Computed values

Crystal & Case & Functional & Remark & Result \\
\hline
amorphous In-Ga-Zn oxide (In:Ga:Zn = 3:2:1) & Ga atom (neighbours O at 1.87, 1.89 and 1.92 Å; H at 1.68 and 1.79 Å; nearest metal Ga at 3.15 Å; 1.59 Å from the defect) at an O vacancy holding two H (charge 0; as two H on metals; the missing O was bonded to 2 In and 2 Ga; nearest metals Ga at 1.6 Å, Ga at 1.9 Å, In at 2.9 Å, In at 3.4 Å and In at 3.5 Å) & HSE06 ΔSCF on r²SCAN geometries & not checked against measurements; a learned potential made the glass; includes a lasting rearrangement of the glass & ΔBE(Ga 2p) relative to the Ga mean in the defect-free film 0.25 eV \\
amorphous ternary oxide containing indium and gallium in a mole ratio of 2 to 1 & Ga atom (with a share of the trapped electrons; neighbours O at 1.88, 1.91 and 1.92 Å; nearest metal In at 2.65 Å; 3.42 Å from the defect) at interstitial H (charge -1; as a hydroxyl; nearest metals In at 2.4 Å, Ga at 2.4 Å, In at 2.6 Å, In at 2.6 Å and In at 3.1 Å) & r²SCAN ΔSCF & not checked against measurements; a learned potential made the glass; metals trap two of the electrons, and in HSE06 such forms are almost never as stable as charge +1; includes a lasting rearrangement of the glass; without the cell's charged background, about 0.2 eV higher per unit of positive charge & ΔBE(Ga 2p) relative to the Ga mean in the defect-free film -0.54 eV \\
amorphous In-Ga-Zn oxide (In:Ga:Zn = 1:3:2) & Ga atom (neighbours O at 1.83, 1.89 and 1.93 Å; H at 1.55 Å; nearest metal Ga at 3.11 Å; 1.55 Å from the defect) at an O vacancy with one H 3.8 Å away (charge -1; as H on metal; the missing O was bonded to 3 Ga; the metals nearest to the vacant site are Ga at 1.4 Å, In at 2.1 Å, Zn at 2.4 Å, Ga at 3.3 Å and Ga at 3.4 Å) & r²SCAN ΔSCF & not checked against measurements; a learned potential made the glass; metals trap two of the electrons, and in HSE06 such forms are almost never as stable as charge +1; without the cell's charged background, about 0.2 eV higher per unit of positive charge & ΔBE(Ga 2p) relative to the Ga mean in the defect-free film -0.25 eV \\
amorphous ternary oxide containing gallium and zinc in a mole ratio of 5 to 1 & Ga atom (with a share of the trapped electrons; neighbours O at 1.87, 1.87 and 1.94 Å; nearest metal Ga at 2.39 Å; 1.63 Å from the defect) at an O vacancy with one H 2.2 Å away (charge -1; as H on metal; the missing O was bonded to 2 Ga and 1 Zn; the metals nearest to the vacant site are Ga at 1.6 Å, Ga at 1.7 Å, Zn at 2.4 Å, Ga at 3.0 Å and Ga at 3.1 Å) & HSE06 ΔSCF on r²SCAN geometries & not checked against measurements; a learned potential made the glass; metals trap two of the electrons; without the cell's charged background, about 0.2 eV higher per unit of positive charge & ΔBE(Ga 2p) relative to the Ga mean in the defect-free film -0.29 eV \\
Si3N4 on the polar faces of Al0.25Ga0.75N & Ga atom (bonded to 3 N at 2.01 to 2.03 Å; 1.8 Å from the defect's centre; 5.8 Å into the Al0.25Ga0.75N from the interface at the metal face (0001) of Al0.25Ga0.75N) at an N vacancy (charge 0; spin moment 1 μB; 5.8 Å into the Al0.25Ga0.75N from the interface at the N face (000-1) of Al0.25Ga0.75N) in a stack & PBEsol ΔSCF on HSE06 geometries & atoms' shifts narrowly missed their lab check; one small model of the interface; the mean of any spin-split line & Ga 2p CLS vs. the mean BE in the defect-free Al$_{0.25}$Ga$_{0.75}$N interior -0.61 eV \\
SiO$_{2}$/GaN stack with interfaces on the polar GaN faces & Ga atom (bonded to 3 N at 1.93 to 1.94 Å; 1.9 Å from the defect's centre; 3.4 Å into the GaN from the interface at the Ga face (0001) of GaN) at an N vacancy (charge +1; 3.9 Å into the GaN from the interface at the Ga face (0001) of GaN) in a stack & r²SCAN ΔSCF on HSE06 geometries & atoms' shifts narrowly missed their lab check; one small model of the interface & Ga 2p chemical shift relative to the same atom in the absence of the defect 0.51 eV \\
Al2O3 on GaN(0001) & Ga atom (bonded to 2 N at 1.97 to 2.00 Å, 1 O at 2.19 Å and 1 Al at 2.52 Å; 2.1 Å from the defect's centre; 0.6 Å into the GaN from the interface at the Ga face (0001) of GaN) at an N vacancy (charge +1; 1.5 Å into the GaN from the interface at the Ga face (0001) of GaN) in a stack & r²SCAN ΔSCF on HSE06 geometries & atoms' shifts narrowly missed their lab check; one small model of the interface; the glass has partly ordered; includes a wider rearrangement of the stack; atoms move off their sites & Ga 2p CLS vs. the mean BE in the defect-free GaN interior 0.36 eV \\
amorphous ternary oxide containing gallium and zinc in a mole ratio of 2 to 1 & Ga atom (with a share of the trapped electrons; neighbours O at 1.87, 1.90 and 1.91 Å; nearest metal Ga at 2.41 Å; 2.29 Å from the defect) at interstitial H (charge -1; as a hydroxyl; nearest metals Ga at 2.3 Å, Zn at 2.5 Å, Ga at 2.7 Å, Zn at 2.8 Å and Ga at 2.9 Å) & HSE06 ΔSCF on r²SCAN geometries & not checked against measurements; a learned potential made the glass; metals trap two of the electrons; without the cell's charged background, about 0.2 eV higher per unit of positive charge & ΔBE(Ga 2p) relative to the Ga mean in the defect-free film -0.71 eV \\